Simulation summary

Task: estimate the HSE06 + SOC result for AgFSrTe (#129).
Answer: undoped conductivity σ divided by scattering time τ at 900 K 2e-05 ×10¹⁸ per Ω m s

Q: What does r2SCAN+rVV10 give for CsF2PuSe (#63)?
A: The selenium electric field gradient (EFG) asymmetry parameter is 0.14.

Q: What does B3LYP give for niobium (Nb)?
A: The total magnetic moment per atom is 0.0 μB/atom.

Q: What does r2SCAN + SOC give for AlBiCrO6 (#102)?
A: The magnetocrystalline anisotropy energy per unit volume is 0.030 MJ/m³ and the magnetic anisotropy energy (MAE) is 0.018 meV per magnetic atom.

Q: What does r2SCAN + SOC give for Ca3Cr2Li4N6 (#12)?
A: The magnetocrystalline anisotropy energy per unit volume is 0.010 MJ/m³ and the magnetic anisotropy energy (MAE) is 0.0055 meV per magnetic atom.

Task: estimate the r2SCAN+rVV10 and r2SCAN result for BaCsS4V (#62).
Answer: polaron effective mass m*p (electron) 8.6 m_0

Task: estimate the DFT (r2SCAN) result for Cr2GeS6V (#146).
Answer: Curie–Weiss temperature -46 K

Task: estimate the r2SCAN + SOC result for Fe4Hf5V (#123).
Answer: magnetocrystalline anisotropy energy per unit volume -0.060 MJ/m³ and magnetic anisotropy energy (MAE) -0.012 meV per magnetic atom